Computed values

## orthorhombic KBa$_{2}$BiO$_{5}$ in Immm, no. 71, -1.5% biaxial (010) strain at constant perpendicular cell length
DD-RSH-CAM results
theoretical lowest direct band-gap energy E$_{dir}$: 4.738 eV

## Mn2Pd4InAs in R-3m
PBEsol results
polycrystalline shear wave velocity: 1.698 km s⁻¹
Debye temperature from elastic constants: 231.3 K

## tetragonal Ir$_{2}$Ni$_{4}$Sn$_{2}$C in P4/mmm, no. 123
MACE-MPA-0 (machine-learned potential) results
bulk modulus B$_{0}$: 187 GPa

## hexagonal ReNi$_{7}$ in P-6m2, no. 187
PET-OMat-S (machine-learned potential) results
bulk modulus B$_{0}$: 230 GPa

## cubic NaCaAs in F-43m, no. 216, same cell size and shape as NaCaP
HSE06 results
onset energy of strong light absorption (abs. coeff. 10/μm): 2.810 eV
reflectance at 589 nm: 20.60 %
n at 589 nm: 2.662
extinction coefficient k at 589 nm: 0.000
n at 193 nm: 1.384
extinction coefficient k at 193 nm: 1.441

## cubic Au$_{2}$CoSn in F-43m, no. 216
rev-vdW-DF2 results
remark: doubtful: it includes the strain energy of another functional's geometry
formation energy from the elements: 0.16 eV/atom

## triclinic C$_{6}$H$_{2}$B$_{2}$Cl$_{2}$Se$_{4}$ in P-1, no. 2, under 2 GPa
r²SCAN+D4 results
average volume per atom: 16.6 Å^3/atom

## TaNb2MoCo8 in P3m1, at 2.5 GPa
HSE06 results
remark: doubtful
average volume per atom: 13.1 Å^3/atom